Formula & System & Functional & Remark & Result \\
\hline
(101)-oriented alpha-cristobalite SiO2 with a silanol number of 4.9 OH/nm2 (all single silanols) & reaction Ga-O-H* + ZrCl4 → Ga-O-ZrCl3* + HCl (next cycle's ligand exchange; following O-H* + GaMe3 → O-GaMe2* + CH4 and then O-GaMe2* + H2O → O-GaMe(OH)* + CH4 and then O-GaMe(OH)* + H2O → O-Ga(OH)2* + CH4; the grafted Ga is bonded to one O and one OH of the surface), 1.63 nm² cell & r2SCAN+rVV10 & the starting surface has a lower form & highest occupied level of the slab relative to the vacuum level before the reaction -7.76 eV; energy of the slab's lowest unoccupied state relative to the vacuum level before reaction -1.70 eV; outward dipole moment of the cell at the transition state relative to the unreacted surface -0.73 e Å \\
hydroxylated α-Al2O3(0001), with 5.1 terminal OH and 5.1 bridging OH per nm² & reaction O-H* + WF6 → O-WF5* + HF (first ligand exchange), 1.37 nm² cell & r2SCAN+rVV10 & - & E_HOMO (slab, vs. vacuum, after reaction, any gas product removed) -7.78 eV; E_LUMO of the reacted slab vs. vacuum (any gas-phase product removed) -5.12 eV; Δμ_z per cell (z outward, surface after the step minus surface before, any gaseous product removed) -0.24 e Å \\
bare β-Si3N4(0001) & reaction BCl3 → BCl2* + Cl* (dissociative adsorption), 1.50 nm² cell & r2SCAN+rVV10 & - & highest occupied level of the slab relative to the vacuum level before the reaction -6.21 eV; energy of the slab's lowest unoccupied state relative to the vacuum level before reaction -3.34 eV; Δμ_z (outward), adsorbed-product state minus pre-step surface 0.24 e Å \\